Computed values

| formula | symmetry | case | functional | remark | result | experiment |
|---|---|---|---|---|---|---|
| LaAgOS | P3m1 | +1.6% biaxial strain in the (0001) plane | PET-OMat-S (machine-learned potential) | - | lowest ω_opt(Γ) (< 0 if imaginary) 29.25 cm-1 | - |
| ordered Sr0.5Ca0.5TiO3 | I-42m | +3% [100]/[001] shear strain | rigid-ion Morse (force field) | - | lowest ω_opt(Γ) (< 0 if imaginary) -26.03 cm-1 | - |
| NbVWSe8 | Cm | - | PET-MAD-S 1.6 (machine-learned potential) | doubtful: it relaxed to a cell whose proportions differ from the given one's by over 8% | lowest ω_opt(Γ) (< 0 if imaginary) -65.44 cm-1 | - |
| CdSiBi2 | P3m1 | - | PET-MAD-S 1.6 (machine-learned potential) | - | lowest ω_opt(Γ) (< 0 if imaginary) 28.92 cm-1 | - |
| ZrCuSi2 | P4/nmm | - | r2SCAN | - | lowest ω_opt(Γ) (< 0 if imaginary) 142.3 cm-1 | - |
| LaInSeTe | R3m | - | PBE | - | lowest ω_opt(Γ) (< 0 if imaginary) 49.31 cm-1 | - |
| Sr2TiSnO6 | I4/m | - | PBEsol | - | lowest ω_opt(Γ) (< 0 if imaginary) -40.84 cm-1; average high-frequency dielectric constant 4.984; zero-frequency electronic refractive index (directional average) 2.232; optical birefringence (extraordinary minus ordinary) 0.018 | - |
| ordered Ti0.5Hf0.5O2 | F-43m | - | LDA | - | lowest ω_opt(Γ) (< 0 if imaginary) 43.29 cm-1; average high-frequency dielectric constant 2.736; zero-frequency electronic refractive index (directional average) 1.654; optical birefringence (extraordinary minus ordinary) 0.000 | Ti0.5Hf0.5O2 (orthorhombic, Pbcn): refractive index = 2.2 (film, at 550 nm, annealed, XPS Hf:Ti 0.38:0.62) |
| TiWGe2 | Pmm2 | - | PET-OMat-S (machine-learned potential) | - | lowest ω_opt(Γ) (< 0 if imaginary) 123.2 cm-1 | - |
| R8 silicon | - | +1% strain applied along the [0001] axis | PET-OMAD-S (machine-learned potential) | - | lowest ω_opt(Γ) (< 0 if imaginary) 95.02 cm-1 | - |
| ordered Ga0.5Al0.5As0.5Sb0.5 | P3m1 | - | LDA | - | lowest ω_opt(Γ) (< 0 if imaginary) 50.80 cm-1 | - |
| InGaAlSb3 | Imm2 | - | PBEsol | - | lowest ω_opt(Γ) (< 0 if imaginary) 41.43 cm-1 | - |
| antimony (Sb) | I4_1/amd | - | PET-OMat-S (machine-learned potential) | - | lowest ω_opt(Γ) (< 0 if imaginary) 70.19 cm-1 | - |
| CdI2-type magnesium iodide | - | -0.8% isotropic strain within the (0001) plane | rVV10 | - | lowest ω_opt(Γ) (< 0 if imaginary) 63.48 cm-1 | - |
| GaBAs2 | R3m | - | CHGNet 0.3.0 (machine-learned potential) | doubtful: it relaxed to a cell whose proportions differ from the given one's by over 8% | lowest ω_opt(Γ) (< 0 if imaginary) 31.16 cm-1 | - |
| lithium sulphide (Li2S) | Fm-3m | - | LDA | - | lowest ω_opt(Γ) (< 0 if imaginary) 355.7 cm-1 | - |
| iron diboride (FeB2) | Pnma | -2% isotropic strain within the (010) plane | r2SCAN | - | lowest ω_opt(Γ) (< 0 if imaginary) 255.0 cm-1 | - |
| BaTiO3 | Amm2 | +3% uniaxial strain along [010] | PBEsol | - | lowest ω_opt(Γ) (< 0 if imaginary) 145.2 cm-1; average high-frequency dielectric constant 5.736; zero-frequency electronic refractive index (directional average) 2.395 | unstrained BaTiO3 (P4mm): electronic permittivity = 5.8 (from n squared); unstrained BaTiO3 (orthorhombic, Amm2): refractive index = 2.395 (at 589 nm, least principal value) |
| SnSi3Ge4 | P-43m | -1% biaxial strain in the (001) plane | PBEsol | - | lowest ω_opt(Γ) (< 0 if imaginary) 64.99 cm-1 | - |
| GeSSe | P3m1 | - | PBE+D3(BJ) | - | lowest ω_opt(Γ) (< 0 if imaginary) 147.3 cm-1 | - |
| Li4GeCS6 | Cm | - | PBE | - | lowest ω_opt(Γ) (< 0 if imaginary) 54.10 cm-1 | - |
| ordered Ge0.75Si0.25 | P6_3mc | -2.4% (0001) biaxial strain, out-of-plane dimension fixed | PBEsol | - | lowest ω_opt(Γ) (< 0 if imaginary) 48.25 cm-1 | - |
| wurtzite GaAs | P63mc | -0.75% uniaxial strain along [11-20] | LDA | - | lowest ω_opt(Γ) (< 0 if imaginary) 53.56 cm-1 | - |
| SiSSe | P3m1 | - | PBE+D3(BJ) | - | lowest ω_opt(Γ) (< 0 if imaginary) 177.6 cm-1 | - |
| Ba2LaNbO6 | C2/m | -2.4% isotropic strain within the (001) plane | PBEsol | - | lowest ω_opt(Γ) (< 0 if imaginary) 88.47 cm-1 | - |
| In6PAs5 | P3m1 | +2.4% (0001) biaxial strain, out-of-plane dimension fixed | GFN1-xTB (tight binding) | - | lowest ω_opt(Γ) (< 0 if imaginary) 20.94 cm-1 | - |
| W4Ag | I4/mmm | - | PET-OMat-S (machine-learned potential) | - | lowest ω_opt(Γ) (< 0 if imaginary) 92.93 cm-1 | - |
| La3TiAl2O9 | Cmmm | - | MACE-MPA-0 (machine-learned potential) | - | lowest ω_opt(Γ) (< 0 if imaginary) 68.02 cm-1 | - |
| ordered Hf0.5Zr0.25Ti0.25O2 | P-4m2 | - | LDA | - | lowest ω_opt(Γ) (< 0 if imaginary) -124.4 cm-1; average high-frequency dielectric constant 4.855 | - |
| nickel(II) fluoride (NiF2) | - | two-dimensional structure | PBE | - | lowest ω_opt(Γ) (< 0 if imaginary) 279.2 cm-1 | - |
| TaNbBi2 | Imm2 | - | r2SCAN | - | lowest ω_opt(Γ) (< 0 if imaginary) 80.79 cm-1 | - |
| HfNb5N6 | R32 | - | PET-MAD-S 1.6 (machine-learned potential) | - | lowest ω_opt(Γ) (< 0 if imaginary) 162.5 cm-1 | - |